Calculations on the gas-phase dissociative electron attachment e⁻ + Nb(NtBu)(OH) → Nb(OH)⁻ + NtBu with B2GP-PLYP-D3(BJ)//ωB97X-D3(BJ) (remark: not checked against measurements; a ground state's spin is unsure) yield a thermodynamic energy threshold E_thr at 0 K of 5.04 eV.

Calculations on the InHI + H⁺ + 2e⁻ channel in the electron ionization of gas-phase InH2I with B2GP-PLYP-D3(BJ)//ωB97X-D3(BJ) (remark: not checked against measurements) yield a thermodynamic energy threshold E_thr at 0 K of 16.33 eV.

With B2GP-PLYP-D3(BJ)//ωB97X-D3(BJ), we obtain for dissociative electron attachment to gas-phase TeO2F2 yielding F⁻ and TeO2F (remark: not checked against measurements) a thermodynamic energy threshold E_thr at 0 K of 0.09 eV.

Calculations on dissociative electron attachment to gas-phase PO2H yielding H⁻ and PO2 with B2GP-PLYP-D3(BJ)//ωB97X-D3(BJ) (remark: not checked against measurements) yield a thermodynamic energy threshold E_thr at 0 K of 2.83 eV.

Calculations on the gas-phase ion-pair formation e⁻ + MgH(OiPr) → MgH⁻ + OiPr⁺ (rearranged) + e⁻ with r²SCAN-D4//ωB97X-D3(BJ) (remark: not checked against measurements) yield a thermodynamic energy threshold E_thr at 0 K of 8.92 eV.

With B2GP-PLYP-D3(BJ)//ωB97X-D3(BJ), we obtain for the gas-phase dissociative electron attachment e⁻ + InBr3(py) → InBr3⁻ + pyridine (py: pyridine) (remark: not checked against measurements) a thermodynamic energy threshold E_thr at 0 K of -1.00 eV.

Calculations on the gas-phase dissociative ionization e⁻ + PH2(OSiMe3) → PH(OSiMe3) + H⁺ + 2 e⁻ with r²SCAN-D4//ωB97X-D3(BJ) (remark: not checked against measurements) yield a thermodynamic energy threshold E_thr at 0 K of 16.71 eV.

Calculations on the gas-phase dissociative electron attachment e⁻ + HfH(NMe2)3 → Hf(NMe2)3⁻ + H with B2GP-PLYP-D3(BJ)//ωB97X-D3(BJ) (remark: not checked against measurements) yield a thermodynamic energy threshold E_thr at 0 K of 3.30 eV.

Calculations on the gas-phase reaction e + TiI → I⁺ + Ti + 2e with CCSD(T)//ωB97X-D3(BJ) (remark: not checked against measurements; includes a large, rough spin-orbit shift; a ground state's spin is unsure) yield a thermodynamic energy threshold E_thr at 0 K of 13.01 eV.

Calculations on the TiClBr2 + Cl⁺ + 2e⁻ channel in the electron ionization of gas-phase TiCl2Br2 with B2GP-PLYP-D3(BJ)//ωB97X-D3(BJ) (remark: not checked against measurements) yield a thermodynamic energy threshold E_thr at 0 K of 16.98 eV.

Calculations on the gas-phase dissociative electron attachment e⁻ + Rh(MeCp)(C2H4)2 → Rh(C2H4)2 + MeCp⁻ with PBE0-D3(BJ)//ωB97X-D3(BJ) (remark: not checked against measurements) yield a thermodynamic energy threshold E_thr at 0 K of 1.77 eV.

Calculations on the gas-phase reaction e + Mo(PF3) → Mo⁺ + PF3 + 2e with B2GP-PLYP-D3(BJ)//ωB97X-D3(BJ) (remark: not checked against measurements; a ground state's spin is unsure) yield a thermodynamic energy threshold E_thr at 0 K of 7.24 eV.

With r²SCAN-D4//ωB97X-D3(BJ), we obtain for the gas-phase DEA channel Ru(CO)2(PH3) + e⁻ → Ru(CO)(PH3)⁻ + CO (remark: not checked against measurements) a thermodynamic energy threshold E_thr at 0 K of 1.05 eV.

Calculations on the gas-phase dissociative ionization e⁻ + SnMe(NMe2)2 → Sn(NMe2)2 + CH3⁺ + 2 e⁻ with r²SCAN-D4//ωB97X-D3(BJ) (remark: not checked against measurements) yield a thermodynamic energy threshold E_thr at 0 K of 11.07 eV.

Calculations on the gas-phase dissociative electron attachment e⁻ + Co(EtCp)2 → Co(EtCp) + EtCp⁻ with B2GP-PLYP-D3(BJ)//ωB97X-D3(BJ) (remark: not checked against measurements) yield a thermodynamic energy threshold E_thr at 0 K of 2.10 eV.

With PBE0-D3(BJ)//ωB97X-D3(BJ), we obtain for the gas-phase ion-pair formation e⁻ + Mo(cod)(CO) → Mo(CO)⁻ + cod⁺ + e⁻ (cod: 1,5-cyclooctadiene) (remark: not checked against measurements; the double hybrid and the other functionals disagree; a ground state's spin is unsure) a thermodynamic energy threshold E_thr at 0 K of 10.39 eV.

Calculations on the gas-phase dissociative electron attachment e⁻ + GaMe2(OSiMe3) → GaMe(OSiMe3) + CH3⁻ with ωB97M-V//ωB97X-D3(BJ) (remark: not checked against measurements) yield a thermodynamic energy threshold E_thr at 0 K of 3.14 eV.

Calculations on the gas-phase dissociative ionization e⁻ + Zr(vinyl)4 → Zr(vinyl)3 + C2H3⁺ + 2 e⁻ with r²SCAN-D4//ωB97X-D3(BJ) (remark: not checked against measurements) yield a thermodynamic energy threshold E_thr at 0 K of 11.76 eV.

With CCSD(T)//ωB97X-D3(BJ), we obtain for the gas-phase ion-pair formation e⁻ + AcOEt → CH3C(O)OCH2⁺ + CH3⁻ + e⁻ (parent molecule: ethyl acetate) (remark: not checked against measurements) a thermodynamic energy threshold E_thr at 0 K of 10.90 eV.

With PBE0-D3(BJ)//ωB97X-D3(BJ), we obtain for the reaction GaF3(g) + e⁻ → GaF2⁻(g) + F(g) (remark: not checked against measurements) a thermodynamic energy threshold E_thr at 0 K of 2.16 eV.

Calculations on the gas-phase dissociative ionization e⁻ + InCl2(Me-amd) → InCl(Me-amd) + Cl⁺ + 2 e⁻ (Me-amd: N,N'-dimethylacetamidinato) with PBE0-D3(BJ)//ωB97X-D3(BJ) (remark: not checked against measurements) yield a thermodynamic energy threshold E_thr at 0 K of 16.96 eV.

Calculations on the NH2⁻ + ScH2 fragmentation channel in DEA to gaseous ScH2(NH2) with ωB97M-V//ωB97X-D3(BJ) (remark: not checked against measurements) yield a thermodynamic energy threshold E_thr at 0 K of 3.68 eV.

Calculations on dissociative electron attachment to gas-phase PCl2(NCO) yielding Cl⁻ and PCl(NCO) with CCSD(T)//ωB97X-D3(BJ) (remark: not checked against measurements) yield a thermodynamic energy threshold E_thr at 0 K of -0.27 eV.

Calculations on the gas-phase dissociative electron attachment e⁻ + Te(iPr)F → Te(iPr) + F⁻ with CCSD(T)//ωB97X-D3(BJ) (remark: not checked against measurements; a structure keeps a stray imaginary mode) yield a thermodynamic energy threshold E_thr at 0 K of 0.27 eV.

Calculations on the gas-phase dissociative electron attachment e⁻ + NbO(OMe)2 → Nb(OMe)2 + O⁻ with PBE0-D3(BJ)//ωB97X-D3(BJ) (remark: not checked against measurements) yield a thermodynamic energy threshold E_thr at 0 K of 5.60 eV.

With r²SCAN-D4//ωB97X-D3(BJ), we obtain for the gas-phase dissociative ionization e⁻ + NH2OH → HONH⁺ + H + 2 e⁻ (parent molecule: hydroxylamine) a thermodynamic energy threshold E_thr at 0 K of 13.12 eV.

With PBE0-D3(BJ)//ωB97X-D3(BJ), we obtain for the gas-phase dissociative electron attachment e⁻ + AlH(iBu) → AlH + iBu⁻ (remark: not checked against measurements) a thermodynamic energy threshold E_thr at 0 K of 1.96 eV.

With CCSD(T)//ωB97X-D3(BJ), we obtain for the AsOCl2 + Cl⁺ + 2e⁻ channel in the electron ionization of gas-phase AsOCl3 (remark: not checked against measurements) a thermodynamic energy threshold E_thr at 0 K of 15.85 eV.

Calculations on dissociative electron ionisation of an isolated HONO molecule into NO⁺, neutral OH and 2 outgoing electrons (parent molecule: nitrous acid) with ωB97M-V//ωB97X-D3(BJ) yield a thermodynamic energy threshold E_thr at 0 K of 11.41 eV.

With r²SCAN-D4//ωB97X-D3(BJ), we obtain for dissociative electron attachment to gas-phase WHCl5 yielding Cl⁻ and WHCl4 (remark: not checked against measurements) a thermodynamic energy threshold E_thr at 0 K of -1.14 eV.

Calculations on the gas-phase dissociative ionization e⁻ + La(iPr-fmd)2 → La(iPr-fmd)⁺ (rearranged) + iPr-fmd + 2 e⁻ (iPr-fmd: N,N'-diisopropylformamidinato) with r²SCAN-D4//ωB97X-D3(BJ) (remark: not checked against measurements) yield a thermodynamic energy threshold E_thr at 0 K of 8.98 eV.

With B2GP-PLYP-D3(BJ)//ωB97X-D3(BJ), we obtain for the gas-phase dissociative electron attachment e⁻ + PH2(SMe) → PH(SMe)⁻ + H (remark: not checked against measurements) a thermodynamic energy threshold E_thr at 0 K of 1.82 eV.